PdTe2 (space group P-3m1), dilute Ca solute
functional: r²SCAN+rVV10
remark: it replaces Te
dissolution energy at saturation: 1.45 eV
solute-induced volume change: 3.8 Å³ per solute atom

ZrCu2Zn (space group Fm-3m), dilute solid solution of tin
functional: r2SCAN
remark: it replaces Zn
dissolution energy at saturation: 0.18 eV
solute-induced volume change: 6.9 Å³ per solute atom

Zr3Ti2Ga3 (space group P63/mcm), dilute Al solute
functional: r2SCAN
remark: it replaces Ga
dissolution energy at saturation: 0.11 eV
solute-induced volume change: 1.6 Å³ per solute atom

chromium aluminium carbide MAX phase (space group P63/mmc), dilute solid solution of molybdenum
functional: r2SCAN
remark: it replaces Cr
dissolution energy at saturation: 0.29 eV
solute-induced volume change: 4.8 Å³ per solute atom
magnetic moment of the solute atom: 0.1 Bohr magnetons

CaPdIn2 (space group Cmcm), dilute solid solution of sulfur
functional: r2SCAN
remark: it replaces In
dissolution energy at saturation: 2.74 eV
solute-induced volume change: 2.4 Å³ per solute atom

MnP-type nickel monosilicide (space group Pnma), dilute solid solution of antimony
functional: r2SCAN
remark: it replaces Si
dissolution energy at saturation: 1.35 eV
solute-induced volume change: 10.0 Å³ per solute atom

WFe2P12 (space group Pbcn), dilute solid solution of copper
functional: r2SCAN
remark: it replaces Fe
dissolution energy at saturation: 1.16 eV
solute-induced volume change: 6.8 Å³ per solute atom

C49 titanium disilicide, dilute solid solution of tungsten
functional: r2SCAN
remark: it replaces Ti
dissolution energy at saturation: 1.22 eV
solute-induced volume change: -1.5 Å³ per solute atom